r2SCAN gives the Cs-K compound CsK₂ (P6₃/mmc, #194) a formation energy of 0.0 eV per atom. r2SCAN+rVV10 gives AuAlI₄Br₂ (I4/mcm, #140) a magnetic moment of 0.0 μB per atom. r2SCAN gives rock-salt ZrC (Fm-3m) a mean linear thermal expansion at 300 K in the full quasi-harmonic approximation by r2SCAN of 6.0 10⁻⁶/K and a share of the other modes' expansion at 300 K that stiffening modes cancel, by r2SCAN of 0.0 %. As measured, it has a linear thermal expansion coefficient of 6.7 10⁻⁶/K (fcc). r2SCAN predicts that the barium hafnium tungsten oxide BaHfWO₆ (P312, #149) has a formation energy of -3.1 eV per atom. r2SCAN predicts that RbK(IO₃)₂ (R3, #146) has a density of 4.30 g/cm³, an energy above competing phases of 3 meV/atom and a cohesive energy of 3.11 eV/atom. HSE06 gives CsPbSb (Imm2) a computed band gap of 0.9 eV. PBEsol predicts that the Mg-Cd compound Mg₂Cd (I4/mmm, #139) has a density of 4.17 g/cm³ and a states at Fermi level of 0.36 per eV per atom. r2SCAN gives MnFe3N (Pm-3m) a density of 7.00 g/cm³, an energy above competing phases of 158 meV/atom, a cohesive energy of 4.48 eV/atom and a states at Fermi level of 0.59 per eV per atom. r2SCAN predicts that the strontium nickel germanide SrNi₂Ge₂ (I4/mmm, #139) has a spin polarisation of the current, negative for the minority spin of 0.0 %, a lowest plasma frequency of any direction of 4.56 eV, a highest plasma frequency of any direction of 5.28 eV, a resistivity times mean free path of 10.9 10⁻¹⁶ Ω m², a resistivity times mean free path, along the best axis of 9.5 10⁻¹⁶ Ω m² and a resistivity times mean free path, along the worst axis of 15.4 10⁻¹⁶ Ω m². r2SCAN+rVV10 predicts that NbS₂Cl₂ (C2/m, #12) has a computed Kane energy of the transition across the least direct gap of 0.00 eV and a computed height of the onset of absorption above the band gap of 0.60 eV. r2SCAN+rVV10 predicts that WSi₂As₂P₂ (R3m, #160) has a computed Kane energy of the transition across the least direct gap of 1.59 eV. PBEsol gives A15 Mo₃Ge (Pm3̄n, #223) a logarithmic mean energy of the phonons that couple of 22.8 meV, a London penetration depth without defects of 42 nm, a coherence length without defects of 552 nm, a spread of the superconducting gap over the Fermi surface of 38 % and a product of λ and the phonons' mean square energy of 268 meV². r2SCAN+rVV10 predicts that PdBr₄Cl₂ (Immm, #71) has a formation energy of -0.2 eV per atom. a calculation of effective masses (r2SCAN on HSE06's structure, without spin-orbit coupling) gives TlAlSe2 (I4/mcm) a hole mass in the lightest direction of 0.46 mₑ, a hole mass in the heaviest direction of 2.87 mₑ, a holes' distance to the next band at their edge of 0.56 eV, an electrons' least distance to the next band, among the states near their edge of 2.80 eV, a holes' least distance to the next band, among the states near their edge of 0.28 eV and a mean mass of the heavier carrier in r2SCAN of 0.64 mₑ. HSE06 predicts that Sn₂OS (P4/nmm, #129) has a computed band gap of 1.6 eV. r2SCAN gives the lithium copper silicide Li₇Cu₄Si₄ (P4̄3m, #215) a volume of 13 Å³ per atom.